Computed values

clean Cu(111), RuO4 adsorbed on a full inhibitor layer of (dimethylamino)dimethyl(octyl)silane (bound by SiMe2(nOct)(NMe2) → SiC12H28N* + ½ H2; 1.3 per nm²), 1.48 nm² cell by r2SCAN+rVV10 => shortest distance from the molecule's O to the surface's Cu 1.97 Å, height of the precursor's Ru above the undisturbed layer's top heavy atom -4.0 Å, net Bader charge of the adsorbed molecule -2.16 e